{"formula": "Nb2SnS6", "sg": "C2/m", "xc": "r2SCAN+rVV10", "mean distance between the sulfur site and the 3 closest atoms [Å]": 2.512}
{"formula": "ZrTiVS6", "sg": "Cm", "xc": "r2SCAN+D3(BJ)", "mean distance between the sulfur site and the 3 closest atoms [Å]": 2.454}
{"formula": "HfZrPtS6", "sg": "Cm", "xc": "r2SCAN+rVV10", "mean distance between the sulfur site and the 3 closest atoms [Å]": 2.508}
{"formula": "monoclinic CrPS₃", "sg": "C2/m", "xc": "rev-vdW-DF2", "mean distance between the sulfur site and the 3 closest atoms [Å]": 2.313}
{"formula": "monoclinic Mn₂CrS₆", "sg": "C2/m", "xc": "rev-vdW-DF2", "mean distance between the sulfur site and the 3 closest atoms [Å]": 2.333}
{"formula": "monoclinic NiTlS", "sg": "C2/m", "xc": "r2SCAN meta-GGA", "mean distance between the sulfur site and the 3 closest atoms [Å]": 2.197}
{"formula": "Hf2TiS6", "sg": "C2/m", "xc": "r2SCAN+D3(BJ)", "mean distance between the sulfur site and the 3 closest atoms [Å]": 2.497}